Simulation summary

| Formula | Symmetry | System | Functional | Remark | Result |
|---|---|---|---|---|---|
| AlCo₂Ta₂As | I4̄2d | - | DFT-PBEsol | - | formation enthalpy -0.49 eV/atom |
| PbSnCaSrTe₄ | P2/m | - | WC | - | calculated VBM–CBM gap 1.20 eV |
| CsAgC2 | P42/mmc | - | HSE12s | - | calculated Eg (direct) 3.567 eV; median energy of optical transitions 8.223 eV |
| In₂Cu₂NiAuTa₂ | P4̄m2 | - | DFT (r2SCAN) | - | DOS near EF (about ±0.2 eV) 0.487 states/eV per atom; Voigt–Reuss–Hill shear modulus 43.41 GPa; E_VRH 119.9 GPa; elastic stiffness constant C11 242.8 GPa; elastic stiffness constant C12 102.7 GPa; elastic stiffness constant C13 158.2 GPa |
| Al₃Pt₂ | P3̄m1 | +2.4% [0001] uniaxial strain | DFT (r2SCAN) | - | atomic volume 16.1 Å³ per atom |
| Nb₄Pb₂Ba₃O₁₅ | P3m1 | - | SevenNet-0+D3(BJ) (machine-learned potential) | - | frequency of the lowest Γ-point optical mode (negative values denote imaginary frequencies) -99.79 cm⁻¹ |
| In3As2Sb | P-3m1 | +1.2% uniaxial strain along [0001] | DFT (r2SCAN) | - | calculated VBM–CBM gap 0.00 eV |
| WV₃Si₂C₆ | P3m1 | - | r2SCAN+rVV10 | - | DOS near EF (about ±0.4 eV) 0.471 states/eV per atom |
| Ga₄CO₄ | Cmc2₁ | in the Al₄CO₄ lattice | TPSS | - | electron effective mass 0.30 m_0 |
| Co₂ZrEr | Fm3̄m | ε_biax = -3% in the (110) plane | PBEsol+SOC | - | DOS near EF (about ±0.2 eV) 1.912 states/eV per atom; highest spin moment of any atom 2.439 μB; largest orbital moment magnitude on any atom 3.077 μB |
| Ba6Zn2HgIn3 | Immm | - | DFT (r2SCAN) | - | d_max from In to its first coordination shell 3.655 Å |
| Nb₆TaZr | Amm2 | - | hybrid DFT (HSE06) | - | atomic volume 18.4 Å³ per atom |
| Al₄InRhSc | P4/mmm | - | DFT-PBEsol | - | B0 103 GPa |
| TaZr₂Te₆ | C2/m | - | rev-vdW-DF2 | - | DOS near EF (about ±0.2 eV) 0.480 states/eV per atom |
| Ti3Pd5 | P4/mmm | at 15 GPa | r2SCAN+SOC | - | calculated VBM–CBM gap 0.00 eV |
| Pt₆TiY | P4/mmm | - | DFT-PBEsol | - | formation enthalpy -0.95 eV/atom |
| GaCuMg₂Se₄ | I4̄ | at 4 gigapascals | DFT (r2SCAN) | - | median energy of optical transitions 6.204 eV |
| Ga₅InZn₂Sr₂ | C2 | - | DFT (LDA) | doubtful: it includes the strain energy of another functional's geometry | formation enthalpy -0.41 eV/atom |
| ZnTaNi2 | P4/mmm | - | HSEsol | - | DOS near EF (about ±0.2 eV) 0.410 states/eV per atom |
| PdSr₂O₃ | Immm | - | DFT (r2SCAN) | - | calculated VBM–CBM gap 0.53 eV |
| LuAgMo2O8 | P-3m1 | at 20 GPa | DFT-PBEsol | - | atomic volume 13.1 Å³ per atom |
| TiY₃O | Pm3̄m | - | DFT-PBEsol | - | formation enthalpy -1.09 eV/atom |
| C₁₆H₈Br₈GaS₄Se₈ | C2/c | - | HISS | - | calculated VBM–CBM gap 0.00 eV |
| PbRbAs | P6₃mc | - | PET-MAD-S 1.6+D3(BJ) (machine-learned potential) | - | formation enthalpy -0.48 eV/atom |